First-principles data

Within r2SCAN+U, the (100) surface of kosmochlor (NaCrSi$_2$O$_6$) (a half-occupied layer of NaCr termination above O, from the bulk band edges) is found to have a CBM depth below vacuum of 0.97 eV.
The (010) surface of La2Mo3O12 (space group C2/c) (ending in 2 O over 4 O, from the bulk band edges) was studied in HSE06, where its CBM depth below vacuum equals 3.74 eV.
Within r2SCAN, the (010) surface of MgSiP$_2$ (magnesium silicon diphosphide) (space group Pna2$_1$) (P termination above MgSi, from the bulk band edges) is found to have a CBM depth below vacuum of 3.44 eV.
Within r2SCAN, the (10-12) surface of LaScTeO6 (space group P-31c) (ending in O over 2 O, from the bulk band edges) is found to have a CBM depth below vacuum of 3.17 eV.